First-principles data

amorphous Al2O3 with 7.2 OH/nm², reaction Mo(CO)6 → Mo(CO)5* + CO at a full inhibitor layer of methanesulfonic acid (bound by MeSO3H + OH* → CH3SO3* + H2O; 3.6 per nm²), less one molecule per cell,, cell footprint 1.11 nm², gas pressure set to 10 Pa / transition-state theory on ωB97M-V//r2SCAN+rVV10 (remark: not checked against measurements; from a constrained structure, not a true saddle; one patch of a glass that a learned potential made; the slab has a lower form; with estimated vibrations) / base-10 logarithm of the per-site net rate in s⁻¹ at 150 °C, assuming no competing reactions: -11.6 / base-10 logarithm of the per-site net rate in s⁻¹ at 250 °C, assuming no competing reactions: -9.4 / base-10 logarithm of the per-site net rate in s⁻¹ at 350 °C, assuming no competing reactions: -7.8
a-Si3N4 with 4.3 NH2/nm² and 4.3 NH/nm², reaction N-H* + RuCpEt(CO)2 → N-Ru(C5H5)(CO)2* + C2H6 (RuCpEt(CO)2 = dicarbonyl(cyclopentadienyl)(ethyl)ruthenium), cell footprint 1.16 nm², gas pressure set to 10 Pa / transition-state theory on HSE06-D3(BJ)//r2SCAN+rVV10 (remark: r2SCAN+rVV10 missed its lab check on sticking probabilities; its edge-sharing tetrahedra may be unusually reactive; one patch of a glass that a learned potential made; the slab has a lower form; with estimated vibrations) / base-10 logarithm of the per-site net rate in s⁻¹ at 150 °C, assuming no competing reactions: -19.5 / base-10 logarithm of the per-site net rate in s⁻¹ at 250 °C, assuming no competing reactions: -16.3 / base-10 logarithm of the per-site net rate in s⁻¹ at 350 °C, assuming no competing reactions: -14.1 / base-10 logarithm of the per-site net rate in s⁻¹ at 450 °C, assuming no competing reactions: -12.5
bare Ru(0001), reaction [C5H14NSi]* + RuCp2 → C5H5* + [C5H14NSi]Ru(C5H5)* (RuCp2 = bis(cyclopentadienyl)ruthenium) at a full inhibitor layer of (dimethylamino)trimethylsilane (bound by SiMe3(NMe2) → SiC5H14N* + ½ H2; 1.9 per nm²), 1.57 nm² cell, gas at 10 Pa / transition-state theory on optB88-vdW//r2SCAN+rVV10 (remark: not checked against measurements; from a constrained structure, not a true saddle; the final products' energy is unknown; with estimated vibrations) / base-10 logarithm of the per-site net rate in s⁻¹ at 150 °C, assuming no competing reactions: -28.3 / base-10 logarithm of the per-site net rate in s⁻¹ at 250 °C, assuming no competing reactions: -22.9 / base-10 logarithm of the per-site net rate in s⁻¹ at 350 °C, assuming no competing reactions: -19.3
bare W(110), reaction TaCl5 → TaCl4* + Cl* at a full inhibitor layer of aniline (bound by aniline → C6H6N* + ½ H2; 2.0 per nm²), less one molecule per cell,, 1.48 nm² cell, gas at 10 Pa / transition-state theory on r2SCAN+rVV10 (remark: not checked against measurements; the inhibitors move aside, over an unknown barrier; the product can fall back, so it assumes a further step that takes 1 s; with estimated vibrations) / base-10 logarithm of the per-site net rate in s⁻¹ at 250 °C, assuming no competing reactions: -0.2 / base-10 logarithm of the per-site net rate in s⁻¹ at 400 °C, assuming no competing reactions: -0.1 / base-10 logarithm of the per-site net rate in s⁻¹ at 550 °C, assuming no competing reactions: -0.1
amorphous HfO2 with 6.7 OH/nm², reaction C5H13O2Si* + H2 → C5H14O2Si + H* at a full inhibitor layer of trimethoxy(propyl)silane (bound by Si(nPr)(OMe)3 + H* → SiC5H13O2* + CH4O; 2.5 per nm²), cell footprint 1.19 nm², gas pressure set to 10 Pa / transition-state theory on ωB97M-V//r2SCAN+rVV10 (remark: r2SCAN+rVV10 missed its lab check on layers' densities and losses; a higher saddle may lie on the way; one patch of a glass that a learned potential made; the loss may only thin the layer; the reference surface relaxed to a lower form) / base-10 logarithm of the per-site net rate in s⁻¹ at 150 °C, assuming no competing reactions: -23.0 / base-10 logarithm of the per-site net rate in s⁻¹ at 250 °C, assuming no competing reactions: -18.3 / base-10 logarithm of the per-site net rate in s⁻¹ at 350 °C, assuming no competing reactions: -15.1 / base-10 logarithm of the per-site net rate in s⁻¹ at 450 °C, assuming no competing reactions: -12.8
methylated amorphous SiO2 with 2.8 Si-CH3/nm² and 1.4 OH/nm² (model of SiOCH), reaction O-H* + CoCp2 → O-Co(C5H5)* + CpH (CoCp2 = bis(cyclopentadienyl)cobalt) at a full inhibitor layer of (dimethylamino)trimethylsilane (bound by SiMe3(NMe2) + H* → SiC3H9* + C2H7N; 0.7 per nm²), cell footprint 1.45 nm², gas pressure set to 10 Pa / transition-state theory on optB88-vdW//r2SCAN+rVV10 (remark: not checked against measurements; one patch of a glass that a learned potential made; the slab may have a lower form; with estimated vibrations) / base-10 logarithm of the per-site net rate in s⁻¹ at 150 °C, assuming no competing reactions: -10.3 / base-10 logarithm of the per-site net rate in s⁻¹ at 250 °C, assuming no competing reactions: -8.3 / base-10 logarithm of the per-site net rate in s⁻¹ at 350 °C, assuming no competing reactions: -6.9
bare Mo(110), reaction Mo(NtBu)2(NMe2)2 → Mo(NtBu)(NMe2)2* + NtBu* (Mo(NtBu)2(NMe2)2 = bis(tert-butylimido)bis(dimethylamido)molybdenum) at a full inhibitor layer of 3-hexyne (bound by hexyne → C6H9* + ½ H2; 3.3 per nm²), 1.54 nm² cell, gas at 10 Pa / transition-state theory on rev-vdW-DF2//r2SCAN+rVV10 (remark: not checked against measurements; from a constrained structure, not a true saddle; its electronic state is in doubt; the final products' energy is unknown; with estimated vibrations) / base-10 logarithm of the per-site net rate in s⁻¹ at 150 °C, assuming no competing reactions: -74.3 / base-10 logarithm of the per-site net rate in s⁻¹ at 250 °C, assuming no competing reactions: -61.3 / base-10 logarithm of the per-site net rate in s⁻¹ at 350 °C, assuming no competing reactions: -52.5